{"formula": "bare Co(0001) as against amorphous SiO2 with 4.1 × 10¹⁴ OH/cm²", "case": "initial uptake of tricarbonyl(trimethylenemethane)ruthenium after the inhibitor aniline (100 Pa; a layer with a one-molecule gap in each cell wherever it stays), precursor at 10 Pa", "xc": "transition-state theory on optB88-vdW//r²SCAN+rVV10 (no better than guessing on published processes)", "remark": "r2SCAN+rVV10 missed its lab check on sticking probabilities; first steps on ideal surfaces, not a film's selectivity; one patch of a glass that a learned potential made; the reference surface relaxed to a lower form; the slab has a lower form; this approach missed its lab check on selectivity; uptake on Co(0001) is rough", "log10 of the relative uptake rate on Co(0001) versus SiO2 at 150 °C": 4.6}